With TASK, we obtain for a P vacancy near the interface of Al2O3 on In-terminated InP(001) (4.9 Å into the InP from interface 2, the lower cation-terminated (001) face of InP against Al2O3, at a site bonded to 4 In) (remark: one site in one model; shallow levels aren't counted) a stable charge with the Fermi level at the VBM of InP of 1 e and a stable charge with the Fermi level at the CBM of InP of -1 e.